AK13 run on BaNiO2 (space group Cmcm), +1.6% biaxial strain in the (100) plane (remark: doubtful) finished: hole mass (harmonic mean over directions) = 1.805 m_e
r²SCAN run on Tl3SeO3F3 (space group R3m) finished: electron effective mass = 0.53 m_e
LDA run on orthorhombic Nb5B6 (space group Cmmm, orthorhombic), biaxial ε∥ = -2.4%, (100) plane finished: density of states within about 0.4 eV of the Fermi level = 0.263 states/eV per atom
HSE run on tetragonal Sc2HfZr3Zn6 (space group I4mm, tetragonal), biaxial ε∥ = -2%, (001) plane finished: density of states within about 0.4 eV of the Fermi level = 0.502 states/eV per atom
r²SCAN run on cubic MnFe3Pt12 (space group Im-3m, cubic) (remark: not the ground state) finished: density of states within about 0.4 eV of the Fermi level = 0.678 states/eV per atom, spin polarisation near the Fermi level = -11.70 %, shear modulus (Hill average) = 94.20 GPa, Young's modulus (Hill average) = 250.3 GPa, elastic constant C11 = 331.6 GPa, elastic constant C12 = 198.8 GPa
r²SCAN run on monoclinic Ca3Zn2As4 (space group C2/m, monoclinic) finished: calculated band gap = 0.00 eV
PET-OMat-S (machine-learned potential) run on tetragonal Na2ZnGeTe4 (space group I-4, tetragonal) finished: volume = 35.0 Å³/atom
MACE-MPA-0 (machine-learned potential) run on hexagonal AuGaO2 (space group P63/mmc, hexagonal) (remark: without LO-TO splitting) finished: highest zone-center phonon = 583 cm-1
r²SCAN run on SrPd3Cu2 (space group P6/mmm), on the lattice of SrPd3Au2 finished: density of states within about 0.2 eV of the Fermi level = 0.356 states/eV per atom
HSE06+BSE run on delafossite AgAlO2 (space group R-3m), +1.5% uniaxial strain along [11-20], other dimensions held finished: binding energy of the lowest direct exciton = 0.420 eV, energy of the lowest bright exciton = 3.911 eV, onset of strong absorption (10 per μm) = 3.688 eV, reflectance at 589 nm = 17.84 %, refractive index at 589 nm = 2.462
GGA-PBEsol run on KNa2AsO4 (space group I-42m) finished: elastic Debye temperature = 349.3 K
HSE run on monoclinic Pb5HgSe6 (space group C2/m, monoclinic), biaxial ε∥ = +1.5%, (001) plane finished: calculated smallest direct gap = 1.269 eV, energy relative to the unstrained cell = 2.523 meV/atom, mean in-plane stress, positive in tension = 0.962 GPa